RPBE ΔSCF on r2SCAN+rVV10 geometries run on clean (110) surface of tungsten, surface W atom (bonded to 10 W, and to Si of the adsorbate; 0.1 Å above the adsorbate-free surface's top heavy atom) beside reacted SiH2Cl2 (split into SiH2 (on W) and 2 × Cl (on W)), areal coverage of 0.88 per square nanometer (remark: its lab check passed, but had no case like this; other products may be lower) finished: EB(W 4f7/2) (EF = 0, calibrated to one experimental line) = 31.18 eV, W 4f7/2 BE shift from the substrate signal = -0.21 eV